Ti4Mo2Zn3C3 [C2/c] by r2SCAN → resistivity times mean free path along worst axis 28.9 ×10⁻¹⁶ Ω m²
K5OsO6 [C2/m] by r2SCAN → mean electron mass 7.50 electron masses
C7H10Cl2F6N3O4P3 [P21] by r²SCAN+rVV10 → mean Bader charge (C) 0.79 e, mean Bader charge (H) 0.08 e, mean Bader charge (P) 3.63 e, mean Bader charge (O) -1.37 e, mean Bader charge (N) -2.16 e, mean Bader charge (Cl) -0.64 e
Y3SbAs2 [P-3m1] by r²SCAN+rVV10 → field gradient Vzz (Sb) -0.39 ×10²¹ V/m², field gradient's asymmetry (Sb) 0.00, quadrupole coupling size (Sb) 5.08 MHz, highest NQR line (Sb) 1.52 MHz, field gradient Vzz (As) -0.62 ×10²¹ V/m², field gradient's asymmetry (As) 0.00
Ce2Th2Te7 [Cm] by r²SCAN+rVV10 → mean Bader charge (Ce) 1.68 e, mean Bader charge (Th) 2.00 e, mean Bader charge (Te) -1.05 e
CaTiPt [P4/nmm] by r2SCAN → electrons per atom (filled shells, Ti 3d) 3.0, band centre from the Fermi level (filled shells, Ti 3d) -2.06 eV, electrons per atom (filled shells, Pt 5d) 9.0, band centre from the Fermi level (filled shells, Pt 5d) -4.01 eV
Cs2HgI4 [P21/m] by r²SCAN+rVV10 → elastic constant (C46) 1.3 GPa
SrWF6 [P-1] by r²SCAN+U shifted to the HSE06 gap → calculated onset above band gap 1.19 eV, onset of direct absorption at 10 per μm 6.54 eV, direct absorption at 589 nm 0.00 per μm, efficiency of an ideal solar cell 0.5 μm thick by direct absorption 0.6 %